First-principles data

Compound	System	Method	Remark	Calculated change in E_g on adding as many electrons to the undoped host in jellium [eV]
heavily doped GaSb (F-43m) with 3.12% substitution of Sb by S ([S] = 5.5×10²⁰ cm⁻³)	periodic array of neutral dopants, at the undoped r2SCAN+rVV10 lattice, no spin-orbit coupling	TASK on r2SCAN geometries	the same calculation in HSE06 missed its lab check	-0.003